Calculated properties

Calculations on a manganese substitutional on titanium in HfTiIr4Zn2 (space group P4/mmm) (substitution level 1/4) with r2SCAN+rVV10 (remark: doubtful: the average over energy may be far from the value at the Fermi level itself, and can even change the other way) yield a density of states within about 0.4 eV of the Fermi energy of 0.166 states/eV per atom.
With DFT-PBEsol, we obtain for neutral interstitial silicon in beta-thorium disilicide (24-atom simulation cell, Si-rich chemical potentials) a formation enthalpy of 3.48 eV.
With DFT-r2SCAN, we obtain for a hafnium substitutional on titanium in TiCuAl4 (space group I4/mmm) (substitution level 1/4) a density of states within about 0.4 eV of the Fermi energy of 0.726 states/eV per atom.
With DFT-HSE06, we obtain for Li2Mg3CdSc2Te8 (space group C2) a calculated band gap E_g of 2.85 eV.